At the r2SCAN+rVV10 level, the reaction O-SiH3* + H2O + H2O → O-SiH2(OH)* + H2 + H2O (co-reactant's ligand exchange; following O-H* + SiH3(NiPr2) → O-SiH3* + HNiPr2; the grafted Si is bonded to one O of the surface) on α-cristobalite SiO2(101) with 4.9 Q3 silanols (single Si-OH) per nm² (surface cell area 1.63 nm²) shows a ZPE(TS) − ZPE(adsorbed state) of -0.07 eV, a zero-point vibrational energy (ZPVE) correction to the TS energy, relative to the separated reactants of 0.17 eV, a zero-point correction to the co-adsorption energy of both molecules before reaction of 0.23 eV and a ΔZPE of reaction (separated reactants → separated products) of -0.11 eV.

At the r2SCAN+rVV10 level, the etch step (*Si)SiH3 + HF(g) + H2O(g) → *SiH + H2O(g) + SiH3F(g) (HF breaking the last Si-Si back bond, with H2O as the proton's relay) on Si(111) surface with each topmost Si atom bonded to one H atom (1.15 nm² supercell) shows a zero-point vibrational energy (ZPVE) correction to the barrier height from the adsorbed state of 0.05 eV, a zero-point vibrational energy (ZPVE) contribution to the transition state energy relative to isolated reactants of 0.19 eV, a ZPE correction to the coadsorption energy of both molecules before reaction of 0.14 eV and a ΔZPE of reaction (isolated reactants to isolated products) of 0.03 eV.